Calculated properties

Task: estimate the r2SCAN+rVV10 result for PdLaSb in F-43m.
Answer: electron DOS effective mass 2.7 m₀, effective DOS N_c (T = 300 K) 1.1e+20 per cm³, energy of the next conduction band above the lowest one 1.86 eV, hole effective mass m_h* 0.25 m₀, hole DOS mass m_dh 0.65 m₀ and valence-band effective DOS at 300 K 1.3e+19 per cm³

Task: estimate the r²SCAN result for Rh2PtZn4 in I4/mmm.
Answer: C11 238 GPa, C12 127 GPa, C13 130 GPa, C33 225 GPa, C44 96.0 GPa and C66 90.0 GPa

Task: estimate the r²SCAN result for Pt2La4O in I4/mmm.
Answer: real dielectric function ε_1(633 nm) 0.81 and ε″(633 nm) 15

Task: estimate the r²SCAN result for Ba3Au3In8 in Immm.
Answer: plasma frequency 3.10 eV, √⟨v_F²⟩ 5.00 ×10⁵ m/s, product of resistivity and mean free path 28.0 ×10⁻¹⁶ Ω m², minimum plasma energy ħω_p 2.94 eV, ω_p,max 3.21 eV and resistivity–mean free path product along the best axis 26.5 ×10⁻¹⁶ Ω m²

Q: What does r²SCAN give for NbSc2Si2 in P4/mbm?
A: The 3d-projected electron count per Sc site in the occupied bands is 1.9, the occupied Sc 3d band center relative to the Fermi level is -1.76 eV, the 4d-projected electron count per Nb site in the occupied bands is 4.3, the occupied Nb 4d band center relative to the Fermi level is -1.55 eV, the 3p-projected electron count per Si site in the occupied bands is 3.1 and the occupied Si 3p band center relative to the Fermi level is -2.72 eV.

Q: What does r²SCAN give for SrGeIrO6 in P-31c?
A: The shear modulus G is 50.1 GPa, the E is 131 GPa, the Poisson's coefficient ν is 0.31, the volumetric mass density is 6.16 g/cm^3, the bulk modulus B is 103 GPa and the universal anisotropy factor A_U is 1.0.

Q: What does r²SCAN give for V4WRu3 in Pmmm?
A: The W-site V_zz is -17.8 ×10²¹ V/m² and the asymmetry parameter of the electric field gradient at W is 0.24.

Q: What does r²SCAN give for Ir2LaSi in Cmcm?
A: The nearest-neighbour Ir–Si distance is 2.39 Å and the nearest-neighbour La–Ir distance is 3.08 Å.

Q: What does r²SCAN give for CaAg8Ga4 in I4/mmm?
A: The interband imaginary permittivity ε″ at 3 eV is 7.2 and the interband imaginary permittivity ε″ at 5 eV is 4.4.

Q: What does r²SCAN give for Sn2Fe2La2C in C2/m?
A: The density of states at the Fermi energy is 0.17 per eV per atom.

Q: What does r2SCAN+U give for Np4Na3O12 in R-3?
A: The avg. Bader vol. (Na) is 8.6 Å^3, the avg. Bader vol. (Np) is 15.4 Å^3 and the avg. Bader vol. (O) is 15.8 Å^3.

Q: What does r²SCAN give for Ti3Cu in P4/mmm?
A: The nearest-neighbour Ti–Cu distance is 2.69 Å and the shortest Ti–Ti distance is 2.87 Å.

Q: What does r²SCAN give for TlAlW2O8 in P-3m1?
A: The avg. Bader vol. (Tl) is 28.0 Å^3, the avg. Bader vol. (Al) is 3.2 Å^3, the avg. Bader vol. (W) is 12.0 Å^3 and the avg. Bader vol. (O) is 17.2 Å^3.

Task: estimate the r²SCAN result for W6NbTa in P4/mmm.
Answer: atomic volume 16.3 Å3/atom

Q: What does r2SCAN+rVV10 give for C14H16N2O in P-1?
A: The E_form is -0.11 eV atom⁻¹.

Task: estimate the r²SCAN result for K3BF6 in Cmc2_1.
Answer: atomic volume 16.6 Å3/atom

Q: What does r²SCAN give for cadmium orthosilicate (Cd2SiO4) in Fddd?
A: The energy spacing of the two uppermost valence bands is 0.00 eV.

Task: estimate the r²SCAN result for AuNb3Ta6 in P2_1/m.
Answer: 5d-projected electron count per Ta site in the occupied bands 4.0, occupied Ta 5d band center relative to the Fermi level -1.79 eV, 4d-projected electron count per Nb site in the occupied bands 4.3, occupied Nb 4d band center relative to the Fermi level -1.80 eV, 5d-projected electron count per Au site in the occupied bands 9.4 and occupied Au 5d band center relative to the Fermi level -5.72 eV

Task: estimate the r²SCAN result for GaCo2Ca2C in Immm.
Answer: magnetic moment per atom 0.00 Bohr magnetons per atom

Q: What does r2SCAN shifted to the HSE06 gap give for TiAg2I6O18 in R-3?
A: The direct absorption onset at α = 1 μm⁻¹ is 3.99 eV, the calculated absorption edge offset above E_g is 0.11 eV, the direct absorption onset at α = 10 μm⁻¹ is 4.26 eV, the α_direct at λ = 589 nm is 0.00 per μm and the maximum theoretical PV efficiency for a 0.5-micrometer-thick absorber (direct absorption only) is 0.0 %.

Q: What does HSE06 give for CrMnBi2O6 in P1?
A: The calculated minimum direct band gap is 2.21 eV and the calculated band-gap energy (incl. SOC) is 2.03 eV.

Task: estimate the r²SCAN result for PtRh2B2 in Cc.
Answer: calculated VBM–CBM gap 0.00 eV

Task: estimate the r²SCAN result for Rh2IrSe6 in C2/m.
Answer: C44 58.2 GPa, C55 70.1 GPa, C66 52.4 GPa, C15 15.4 GPa, C25 -3.4 GPa and C35 17.1 GPa

Q: What does r2SCAN shifted to the HSE06 gap give for LaY3B4O12 in R32?
A: The n(E ⊥ c) at 589 nm is 1.75 and the refractive index n_c at 589 nm is 1.70.